Computed values

Compound; Symmetry; Case; Method; Remark; Result
GaAs; -; Rh_Ga center, most favourable atomic arrangement for each defect charge; DD-r2SCAN; -; "relaxation volume ΔV_rel of the -1 charge state, Fermi energy at the valence band edge -0.3 Å3; relaxation volume (charge state -1, electron reservoir at the CBM) -18.6 Å3; dE_f/dε_∥ ((001) biaxial strain, tension positive, charge state -1, EF = E_VBM) 2 meV/%; first derivative of the defect formation energy with respect to tensile strain, [110] uniaxial stress, q = -1, Fermi level pinned at the top of the valence band 1 meV/%"
AlSb; F-43m; Sb on Al's site at the intrinsic stacking fault on (111), charge 0; r2SCAN (VASP); -; relaxation volume far from the fault 19.6 Å3
beta-SiC; -; V_Si–Se_Si, at the energy minimum of the migration path; r2SCAN; not checked against measurements; "relaxation volume ΔV_rel of the +1 charge state, Fermi energy at the valence band edge -5.1 Å3; relaxation volume (charge state +1, electron reservoir at the CBM) -5.5 Å3"
BN; F-43m; C on B's site next to O on N's site, in its lowest form at each charge; HSE06; not checked against measurements; "relaxation volume ΔV_rel of the +1 charge state, Fermi energy at the valence band edge 1.2 Å3; relaxation volume (charge state +1, electron reservoir at the CBM) 1.7 Å3; dE_f/dε_∥ ((001) biaxial strain, tension positive, charge state +1, EF = E_VBM) -46 meV/%; minimum ∂E_form/∂ε over orientations, uniaxial tension along [110] with lateral relaxation, charge state +1, Fermi level at Ev -102 meV/%; maximum strain derivative of the defect formation energy over orientations, uniaxial tension along [110], charge state +1, Fermi level at the VBM 55 meV/%"
GaN; -; Zn_Ga–Be_Ga, most favourable atomic arrangement for each defect charge; r2SCAN; not checked against measurements; "relaxation volume ΔV_rel of the -1 charge state, Fermi energy at the valence band edge -5.6 Å3; relaxation volume (charge state -1, electron reservoir at the CBM) -11.4 Å3; dE_f/dε_∥ ((001) biaxial strain, tension positive, charge state -1, EF = E_VBM) 158 meV/%; minimum ∂E_form/∂ε over orientations, uniaxial tension along [100] with lateral relaxation, charge state -1, Fermi level at Ev 26 meV/%; maximum strain derivative of the defect formation energy over orientations, uniaxial tension along [100], charge state -1, Fermi level at the VBM 67 meV/%"
Pt2Al3; P-3m1; N at a vacancy of Pt near Pt on Al's site, substituting one 2d Al atom; r2SCAN; -; "relaxation volume in a 180-site supercell -4.6 Å3; distance from the point-defect atom to the closest aluminum atom 1.89 angstrom; Bader net charge of the nitrogen atom forming the defect -2.43 e"
CaF2; Fm-3m; interstitial Hf, in the lowest form on its migration path; r2SCAN; "a rival form or path lies close; not checked against measurements"; "relaxation volume ΔV_rel of the +2 charge state, Fermi energy at the valence band edge 22.9 Å3; relaxation volume (charge state +2, electron reservoir at the CBM) 44.4 Å3"
Au; Fm-3m; N_i center, lowest-energy site, N coordinated by 4 Au; r2SCAN; rough, from a coarse k-mesh; Ω_rel 12.4 Å3
HfSiO4; I4_1/amd; Ti_Hf–Si_Hf, most favourable atomic arrangement for each defect charge; r2SCAN; not checked against measurements; "relaxation volume ΔV_rel of the -1 charge state, Fermi energy at the valence band edge -9.5 Å3; relaxation volume (charge state -1, electron reservoir at the CBM) -13.5 Å3"
Ni; Fm-3m; interstitial I, ferromagnetic, most stable site, I takes a site of Ni and pushes that atom out, I next to 12 Ni, host Ni displaced off the lattice sites; RPBE; rough, from a coarse k-mesh; Ω_rel 32.3 Å3
anatase (TiO2); -; Be_i center, at the energy minimum of the migration path; PBEsol; not checked against measurements; "relaxation volume ΔV_rel of the +2 charge state, Fermi energy at the valence band edge 5.2 Å3; relaxation volume (charge state +2, electron reservoir at the CBM) 2.8 Å3"
CdTe; -; V_Te–V_Te, most favourable atomic arrangement for each defect charge; DD-r2SCAN; "the pair may not be bound; not checked against measurements"; "relaxation volume ΔV_rel of the +4 charge state, Fermi energy at the valence band edge 84.3 Å3; relaxation volume (charge state +4, electron reservoir at the CBM) 138.0 Å3; minimum dE_f/dε over defect orientations for biaxial tensile strain in the (001) plane, q = +4, EF at the VBM -149 meV/%; maximum dE_f/dε over defect orientations for biaxial tensile strain in the (001) plane, q = +4, EF at the VBM -138 meV/%; minimum ∂E_form/∂ε over orientations, uniaxial tension along [110] with lateral relaxation, charge state +4, Fermi level at Ev -74 meV/%; maximum strain derivative of the defect formation energy over orientations, uniaxial tension along [110], charge state +4, Fermi level at the VBM -65 meV/%"
beta-Ga2O3; C2/m; Zn on Ga's site next to a vacancy of O, in its lowest form at each charge; DD-r2SCAN; not checked against measurements; "relaxation volume ΔV_rel of the +1 charge state, Fermi energy at the valence band edge 4.1 Å3; relaxation volume (charge state +1, electron reservoir at the CBM) 11.3 Å3; dE_f/dε_∥ ((001) biaxial strain, tension positive, charge state +1, EF = E_VBM) -53 meV/%; first derivative of the defect formation energy with respect to tensile strain, [100] uniaxial stress, q = +1, Fermi level pinned at the top of the valence band 28 meV/%"
AlN; -; Si_Al–S_N, most favourable atomic arrangement for each defect charge; HSE06; not checked against measurements; "relaxation volume ΔV_rel of the +1 charge state, Fermi energy at the valence band edge 10.9 Å3; relaxation volume (charge state +1, electron reservoir at the CBM) 17.9 Å3; dE_f/dε_∥ ((001) biaxial strain, tension positive, charge state +1, EF = E_VBM) -76 meV/%; minimum ∂E_form/∂ε over orientations, uniaxial tension along [100] with lateral relaxation, charge state +1, Fermi level at Ev -34 meV/%; maximum strain derivative of the defect formation energy over orientations, uniaxial tension along [100], charge state +1, Fermi level at the VBM -12 meV/%"
ferroelectric orthorhombic HfO2; -; Sr_Hf–C_O, most favourable atomic arrangement for each defect charge; HSE06; not checked against measurements; "relaxation volume ΔV_rel of the +1 charge state, Fermi energy at the valence band edge 15.8 Å3; relaxation volume (charge state +1, electron reservoir at the CBM) 17.2 Å3"
rutile SnO2; -; Zn_Sn–Ta_Sn, most favourable atomic arrangement for each defect charge; DD-r2SCAN; not checked against measurements; "relaxation volume ΔV_rel of the -1 charge state, Fermi energy at the valence band edge -0.1 Å3; relaxation volume (charge state -1, electron reservoir at the CBM) -8.7 Å3; dE_f/dε_∥ ((001) biaxial strain, tension positive, charge state -1, EF = E_VBM) -25 meV/%; first derivative of the defect formation energy with respect to tensile strain, [100] uniaxial stress, q = -1, Fermi level pinned at the top of the valence band -5 meV/%"
monoclinic ZrO2; -; Y_Zr–La_Zr, most favourable atomic arrangement for each defect charge; r2SCAN; not checked against measurements; "V_rel (q = 0) 18.6 Å3; dE_f/dε for biaxial strain in the (001) plane, tension positive, q = 0 -307 meV/%; dE_f/dε (uniaxial stress ∥ [100], tensile ε > 0, q = 0) -62 meV/%"
PdSi; Pnma; added Cl atom, occupying a Si site after displacing its Si atom; r2SCAN; -; "relaxation volume in a 192-site supercell 29.0 Å3; distance from the point-defect atom to the closest palladium atom 2.51 angstrom; Bader net charge of the chlorine atom forming the defect -0.56 e"
VSi2; P6222; interstitial C next to a vacancy of V, in a hole beside the vacant site; r2SCAN; -; "relaxation volume in a 243-site supercell 3.5 Å3; distance from the point-defect atom to the closest silicon atom 1.90 angstrom; distance from the C defect atom to the center of the vacant site 2.55 angstrom; Bader net charge of the carbon atom forming the defect -2.79 e"
rutile GeO2; P4_2/mnm; Sb_Ge–Al_Ge, most favourable atomic arrangement for each defect charge; DD-r2SCAN; not checked against measurements; "V_rel (q = 0) 5.6 Å3; dE_f/dε for biaxial strain in the (001) plane, tension positive, q = 0 -105 meV/%; dE_f/dε (uniaxial stress ∥ [100], tensile ε > 0, q = 0) -27 meV/%"
cubic TaC; -; Ag_Ta center; RPBE; not checked against measurements; "Ω_rel 3.9 Å3; formation energy sensitivity to equibiaxial tensile strain in the (001) plane, ∂E_form/∂ε -123 meV/%; ∂E_form/∂ε for [100] uniaxial loading with free lateral relaxation, tensile strain positive -52 meV/%"
quartz (SiO2); P3_221; Cu_i–C_O, most favourable atomic arrangement for each defect charge; HSEsol; "the spin is unsure; not checked against measurements"; "relaxation volume ΔV_rel of the +1 charge state, Fermi energy at the valence band edge 17.9 Å3; relaxation volume (charge state +1, electron reservoir at the CBM) 34.5 Å3"
ZnO; -; Zn_i–N_O, most favourable atomic arrangement for each defect charge; HSE06; not checked against measurements; "relaxation volume ΔV_rel of the +2 charge state, Fermi energy at the valence band edge 17.1 Å3; relaxation volume (charge state +2, electron reservoir at the CBM) 22.2 Å3; dE_f/dε_∥ ((001) biaxial strain, tension positive, charge state +2, EF = E_VBM) -210 meV/%; minimum ∂E_form/∂ε over orientations, uniaxial tension along [100] with lateral relaxation, charge state +2, Fermi level at Ev -75 meV/%; maximum strain derivative of the defect formation energy over orientations, uniaxial tension along [100], charge state +2, Fermi level at the VBM -49 meV/%"
C; Fd-3m; C_i at the 30° Shockley partial, Burgers vector 1/6⟨112⟩, line along ⟨110⟩, glide plane (111), core structure: glide set, with its core atoms paired along the line, one defect per 10.1 Å of line; r2SCAN; -; bulk defect relaxation volume (q = 0) 10.9 Å3